Simulation summary

rhombohedral ordered InP0.5Sb0.5 (R3m, no. 160) | PBE | DOS within ~0.2 eV of EF: 0.054 states/eV per atom
B27-TiB | PBEsol | DOS within ~0.2 eV of EF: 0.497 states/eV per atom
Hf2NbCN2 (I4mm) | AM05 | DOS within ~0.2 eV of EF: 0.287 states/eV per atom
TaN (P-62m) | LDA | DOS within ~0.2 eV of EF: 0.101 states/eV per atom
fcc La, -2% biaxial strain in the (001) plane | PBEsol | DOS within ~0.2 eV of EF: 1.732 states/eV per atom | average vF: 4.841 10⁵ m/s | ħω_p (directional average): 6.316 eV | Drude ħω_p (ab-plane component): 6.308 eV | bare c-axis plasma frequency ωp,c: 6.333 eV | orientation-averaged ρλ product: 6.659 10⁻¹⁶ Ω m²
hexagonal HgS (P6_3/mmc, no. 194) | revPBE | DOS within ~0.2 eV of EF: 0.213 states/eV per atom | average vF: 4.241 10⁵ m/s
hexagonal CuPt (P-6m2, no. 187) | BLYP (remark: doubtful) | DOS within ~0.2 eV of EF: 0.462 states/eV per atom
cubic KTaS3 (Pm-3m, no. 221) | PBE | DOS within ~0.2 eV of EF: 0.339 states/eV per atom
MoPt (Pmma), +2.25% biaxial strain in the (010) plane | LDA | DOS within ~0.2 eV of EF: 0.693 states/eV per atom | average vF: 4.092 10⁵ m/s | total energy per atom referenced to zero strain: 28.32 meV atom⁻¹ | average of the two in-plane principal stresses (tension taken as positive): 14.14 GPa
Pt2CuAg (P4/mmm) | rSCAN | DOS within ~0.2 eV of EF: 0.679 states/eV per atom | average vF: 4.794 10⁵ m/s
cubic Mg2Cd (Fm-3m, no. 225) | r2SCAN | DOS within ~0.2 eV of EF: 0.471 states/eV per atom | average vF: 9.811 10⁵ m/s | ħω_p (directional average): 7.255 eV | orientation-averaged ρλ product: 10.11 10⁻¹⁶ Ω m²
B11 TiAg | PBE | DOS within ~0.2 eV of EF: 0.519 states/eV per atom